DFT results

r2SCAN meta-GGA run on RhZr3O (space group No. 63) finished: bulk modulus B = 167 GPa
r2SCAN meta-GGA run on SnGaCaSr (space group No. 38) finished: small-sphere absorption in water over the 400–700 nm range = 15 μm²/μm³, small-sphere absorption in water over the 700–1350 nm range = 5.1 μm²/μm³
r2SCAN meta-GGA run on In6YCa (space group No. 123) finished: resistivity–mean free path product along the worst axis = 12.8 ×10⁻¹⁶ Ω m²
r2SCAN+rVV10 shifted to the HSE06 gap run on CsAsH (space group No. 12) finished: computed absorption edge offset above E_g = 0.48 eV, direct absorption onset at α = 10 μm⁻¹ = 2.75 eV, direct absorption coefficient at 589 nm = 1.9 per μm, ideal solar conversion efficiency of a 0.5 micron thick PV cell without phonon-assisted absorption = 20.0 %